First-principles data

DFT-r2SCAN gives Sb incorporated on the La sublattice in A-type lanthanum sesquioxide (charge 0) (remark: such values missed their lab check, which had only other elements) an initial-state La 3d binding-energy shift from the perfect crystal (mean over 3 atoms 3.7 Å from the defect's centre) of 0.03 eV, an initial-state La 3d binding-energy shift from the perfect crystal (mean over 2 atoms 3.9 Å from the defect's centre, the lower in value of 2 sorts there) of 0.04 eV and an initial-state La 3d binding-energy shift from the perfect crystal (mean over 2 atoms 3.9 Å from the defect's centre, the higher in value of 2 sorts there) of 0.17 eV.